compound	system	theory	remark	result
unsupported 8-cation-layer ZrO2 (112) slab cleaved from the tetragonal P42/nmc phase	Miller indices referred to a 3.6 × 3.6 × 5.2 Å cell, under +1.5% biaxial strain, clean surfaces	r²SCAN+rVV10	not checked against measurements; it may have no barrier to the lower form; only metastable	avg. bond length (cation layer no. 1 from the surface, top/bottom avg.) 2.048 Å; avg. bond length (cation layer no. 2 from the surface, top/bottom avg.) 2.111 Å; avg. bond length (cation layer no. 3 from the surface, top/bottom avg.) 2.167 Å; avg. bond length (cation layer no. 4 from the surface, top/bottom avg.) 2.153 Å
free-standing HfO2 slab (parent phase: polar orthorhombic Pca21, orientation: (100), cation layers: 6)	c as the polar axis, uptake of 3 H2O per surface in a 25 Å² cell	r²SCAN+rVV10	not checked against measurements; some molecules are loosely bound and turn easily; sensitive to the arrangement of H	mean metal–ligand bond distance ⟨d⟩ in metal layer 1 numbered from the termination with the higher vacuum level 2.130 Å; mean metal–ligand bond distance ⟨d⟩ in metal layer 2 numbered from the termination with the higher vacuum level 2.131 Å; mean metal–ligand bond distance ⟨d⟩ in metal layer 3 numbered from the termination with the higher vacuum level 2.131 Å; mean metal–ligand bond distance ⟨d⟩ in metal layer 4 numbered from the termination with the higher vacuum level 2.131 Å; mean metal–ligand bond distance ⟨d⟩ in metal layer 5 numbered from the termination with the higher vacuum level 2.131 Å; mean metal–ligand bond distance ⟨d⟩ in metal layer 6 numbered from the termination with the higher vacuum level 2.130 Å
free-standing Hf0.5Zr0.5O2 slab (parent phase: polar orthorhombic Pca21, orientation: (110), cation layers: 8)	polar c axis, alternating Hf/Zr planes, 3 × (O → 2 F) per 37 Å² surface cell on each side	r²SCAN+rVV10	not checked against measurements; it may have no barrier to the lower form; only metastable	avg. bond length (cation layer no. 1 from the surface, top/bottom avg.) 2.053 Å; avg. bond length (cation layer no. 2 from the surface, top/bottom avg.) 2.137 Å; avg. bond length (cation layer no. 3 from the surface, top/bottom avg.) 2.139 Å; avg. bond length (cation layer no. 4 from the surface, top/bottom avg.) 2.130 Å